{"compound": "CeSnO4", "space_group": "P4/mmm, No. 123", "method": "MACE-MPA-0 (machine-learned potential)", "V/N [Å³/atom]": 13}
{"compound": "TiAgAl2", "space_group": "P-6m2, No. 187", "method": "BEEF-vdW", "V/N [Å³/atom]": 17}
{"compound": "ordered InP0.8Sb0.2", "space_group": "I-4, No. 82", "method": "GFN1-xTB (tight binding)", "remark": "without LO-TO splitting", "highest phonon wavenumber at q = 0 (without LO–TO splitting) [1/cm]": 345}
{"compound": "Cd5HgO6", "space_group": "C2/m, No. 12", "method": "r²SCAN", "remark": "without LO-TO splitting", "highest phonon wavenumber at q = 0 (without LO–TO splitting) [1/cm]": 439}
{"compound": "SnSiGe2", "space_group": "P3m1", "system": "at 3 GPa", "method": "PBEsol", "DOS within ~0.2 eV of EF [states/eV per atom]": 0.115}
{"compound": "VRhZn", "space_group": "P4/nmm, No. 129", "system": "(001) biaxial strain, ε = -1%", "method": "PET-OMAD-S (machine-learned potential)", "ΔE vs. the undeformed cell [meV atom⁻¹]": 1.351, "average of the two in-plane principal stresses (tension taken as positive) [GPa]": -1.626}
{"compound": "VCr3", "space_group": "Fm-3m, No. 225", "method": "PBEsol", "incompressibility [GPa]": 263}
{"compound": "BaMg3O4", "space_group": "Cmmm, No. 65", "method": "r²SCAN", "calculated minimum direct band gap [eV]": 3.068}
{"compound": "RaMgPH", "space_group": "P3m1, No. 156", "system": "(0001) biaxial strain, ε = +1%", "method": "PBEsol", "lowest zone-center optical phonon frequency (negative if imaginary) [1/cm]": 124.7, "average high-frequency dielectric constant": 8.031, "polarization-averaged long-wavelength refractive index": 2.834, "optical birefringence (extraordinary minus ordinary)": -0.091}
{"compound": "CaAgLaGa", "space_group": "F-43m", "method": "LAK", "calculated band gap Eg [eV]": 0.0}
{"compound": "TiNbNi8Ga2", "space_group": "P-1, No. 2", "method": "BEEF-vdW", "E_f [eV atom⁻¹]": -0.3}
{"compound": "TaRuSi", "space_group": "Cmcm, No. 63", "method": "PBEsol+DMFT", "long-time d-shell moment in the paramagnet (maximum over sites) [Bohr magnetons]": 0.075, "largest unscreened (instantaneous) d-shell local moment [Bohr magnetons]": 1.463, "mass enhancement factor": 1.075}